DFT results

We ran HSEsol on triclinic Cd8 Hg1 Mg7 Se12 Te4 (P1) and found that its computed band gap is 1.99 eV.
We ran DFT-r2SCAN on the (100) surface of NaPt2Zn4 (P42/mnm) and found that its surface formation energy is 0.74 J m-2.
We ran the study of adsorption in HSE06+D4 (starting from r²SCAN's structures) on the (100) spinel CuZr2S4 surface (remark: on one of two sides that nearly tie) and found that its HSE06-D4 E_ad of H is 0.39 eV.
We ran HSE06, as a correction to r²SCAN+rVV10 on the (010) wolframite InNbO4 surface and found that its HSE06 depth of the valence band maximum below the vacuum level is 7.95 eV and its electron affinity χ of the lowest-energy surface calculated with HSE06 is 3.10 eV.